A C atom (bonded to 2 H and 2 C; 1.9 Å above the adsorbate-free surface's top heavy atom) of intact adsorbed butanal on Ru(0001) slab with an ordered (2×2) overlayer of O adatoms in threefold hcp positions (¼ monolayer) (coverage 0.99 per nm²) was studied in r2SCAN ΔSCF on r2SCAN+rVV10 geometries (remark: not checked against measurements), where its core-level C 1s binding-energy shift (relative to C bonded to 2 H and 2 C in gaseous butanal, 1.50 and 1.52 Å from its heavy neighbours, after adding the adsorbate-free surface's work function) equals -1.70 eV, its initial-state part of the C 1s shift (relative to C bonded to 2 H and 2 C in gaseous butanal, 1.50 and 1.52 Å from its heavy neighbours, after adding the adsorbate-free surface's work function) equals 0.56 eV and its final-state (screening) part of the C 1s shift (relative to C bonded to 2 H and 2 C in gaseous butanal, 1.50 and 1.52 Å from its heavy neighbours, after adding the adsorbate-free surface's work function) equals -2.26 eV.
A C atom (in C3H9Si; bonded to 3 H and Si; one of 3 alike) of the adsorbed product of the step O-H* + SiMe3(NMe2) → O-SiMe3* + HNMe2 on hydroxylated monoclinic HfO2(-111), with 2.3 terminal OH and 2.3 bridging OH per nm² (coverage 0.76 per nm²) was studied in r2SCAN ΔSCF on r2SCAN+rVV10 geometries (remark: not checked against measurements; the product may have lower forms), where its C 1s binding energy shift vs. C bound to 3 H and Si in gas-phase DMATMS equals -0.40 eV, its initial-state C 1s CLS (ref.: C bonded to 3 H and Si in gas-phase DMATMS) equals 0.56 eV and its electronic relaxation component of the C 1s core-electron binding energy (CEBE) shift from C coordinated by 3 H and one Si in gas-phase N,N-dimethyltrimethylsilylamine equals -0.96 eV.
A C atom (in a molecule with no bond to the surface; bonded to 3 H and Si; one of 3 alike) of intact adsorbed trimethyl(pyrrolidino)silane on amorphous SiO2 with 4.1 OH per nm² (coverage 0.69 per nm²) was studied in HSE06 ΔSCF on r2SCAN+rVV10 geometries (remark: not checked against measurements; one small patch, and a learned potential made the glass; the surface is metastable, as it has a lower form; at best metastable, as a reacted form is lower), where its core-level C 1s binding-energy shift (relative to C bonded to 3 H and Si in gaseous SiMe3(NC4H8)) equals 0.52 eV.
Within PBEsol ΔSCF on r2SCAN+rVV10 geometries, a C atom (bonded to H and 2 C, and to 2 Mo of the surface) of intact adsorbed hexafluoroacetylacetone (enol) on bare Mo(110) (coverage 0.89 per nm²) (remark: not checked against measurements) is found to have a core-level C 1s binding-energy shift (relative to C bonded to H and 2 C in gaseous Hhfac, after adding the adsorbate-free surface's work function) of -2.43 eV.